According to r2SCAN+rVV10, the P21/c monoclinic phase of ZrO₂ with Gd dopants at 6.25% of cation sites and charge-neutralizing O vacancies at 1.56% of sites (clamped to the polar phase's (001) plane at +3% biaxial strain, in its own lowest orientation, one quasi-random Zr30Gd2O63 cell) has a mean Bader charge of Gd of 2.20 e, a mean Bader charge of Zr of 2.68 e and a mean Bader charge of O of -1.35 e.

According to r2SCAN+rVV10, gadolinium-doped Hf₀.₅Zr₀.₅O₂, antipolar orthorhombic phase (Pbca), 6.25% of cation sites doped, 1.56% of oxygen sites vacant as compensation (clamped to the polar phase's (001) plane at +1% biaxial strain, in its own lowest orientation, one quasi-random Hf15Zr15Gd2O63 cell) has a mean Bader charge of Gd of 2.19 e, a mean Bader charge of Hf of 2.73 e, a mean Bader charge of Zr of 2.68 e and a mean Bader charge of O of -1.36 e.

At the r2SCAN+rVV10 level, Gd-doped, O-deficient tetragonal HfO₂ (P42/nmc) with Gd on 6.25% of cation sites and compensating vacancies on 1.56% of O sites (clamped to the polar phase's (111) plane at +1% biaxial strain, in its own lowest orientation, one quasi-random Hf30Gd2O63 cell) (remark: the tetragonal cell is distorted, and is tetragonal only on average) shows a mean Bader charge of Gd of 2.22 e, a mean Bader charge of Hf of 2.73 e and a mean Bader charge of O of -1.37 e.